Calculated properties

At the r2SCAN level, orthorhombic Ca3SiO in #74 shows a formation enthalpy of -1.64 eV/atom.
According to PBEsol+DMFT, orthorhombic FeIn2 intermetallic in #70 (on the lattice of OsIn2) has a long-time d-shell moment in the paramagnet (maximum over sites) of 1.300 Bohr magnetons and a max. d-shell μ_inst of 2.146 Bohr magnetons.
At the rSCAN level, hexagonal RbKNaP (rubidium potassium sodium phosphide) in #186 shows a volume per atom of 32.2 Å^3/atom.
According to HSE06, monoclinic Cu2ZnSnSe2Te2 in #5 (+0.75% uniaxial strain along [001]) has a calculated E_g^dir of 0.573 eV.
At the r2SCAN level, cubic HgSnBi2 intermetallic in #225 shows a N(E) within ~0.2 eV of E_F of 0.638 states/eV per atom and an average v_F of 8.566 10⁵ m/s.
According to r2SCAN, hexagonal ordered Hf0.5Zr0.5B2 in #191 (-1% biaxial strain in the (10-10) plane) has a volume per atom of 9.9 Å^3/atom.
At the r²SCAN+D3(BJ) level, TaMo3Se8 in P-6m2 (+1.6% biaxial strain in the (0001) plane, other dimensions held) shows a mean nearest-neighbour distance of 2.556 angstrom, a shortest Ta–X distance (X in the first shell) of 2.581 angstrom and a distance from Ta to its farthest first-shell neighbor of 2.581 angstrom.
According to rev-vdW-DF2+SOC, tetragonal AmOBr in #129 has a largest single-site spin moment (m_max) of 5.605 Bohr magnetons and a largest magnitude of the atomic orbital moment μ_L of 1.764 Bohr magnetons.
According to PBEsol, monoclinic Mn3AsCl2Br in #6 has a mass density of 3.398 g cm⁻³, a mean nearest-neighbour distance of 2.420 angstrom, a lattice parameter a of 6.722 angstrom, a b lattice parameter of 3.834 angstrom, a length of lattice vector c of 7.404 angstrom and a β (conventional cell) of 90.24 deg.
At the r2SCAN level, Nb5Ag3 in Cmm2 (on the lattice of W5Ag3) shows a mean nearest-neighbour distance of 2.721 angstrom and a Nb-site bond distance averaged over the first neighbor shell of 2.907 angstrom.
At the r²SCAN-L level, tetragonal Nb4VC4 (niobium vanadium carbide) in #87 (remark: doubtful: it includes the strain energy of another functional's geometry) shows a formation enthalpy of -0.65 eV/atom.
At the SevenNet-l3i5 (machine-learned potential) level, tetragonal Co7CuN2 (cobalt copper nitride) in #123 shows an elastic stiffness constant C44 of 50.90 GPa, a Voigt-Reuss-Hill Poisson ratio ν_VRH of 0.371, an isotropic aggregate V_P of 5.730 km s⁻¹, a transverse elastic wave velocity in the polycrystal of 2.593 km s⁻¹ and a Debye temperature (elastic) of 400.4 K.
According to DD-r²SCANH+SOC, Mg6Zn3HgS2Te8 in Cm (-2% biaxial strain in the (100) plane) has a calculated E_g^dir of 1.269 eV.
According to r²SCAN+rVV10, SiS2 in P21/c has a ⟨d_NN⟩ (Si site, 4-fold coordination) of 2.137 angstrom.
According to MACE-MPA-0 (machine-learned potential), rhombohedral LiTaSe3 (lithium tantalum selenide) in #161 has a lowest optical phonon frequency at Γ (imaginary shown as negative) of 28.96 cm-1.
According to HSE06, hexagonal MgAuAs (magnesium gold arsenide) in #194 has a calculated E_g of 0.00 eV.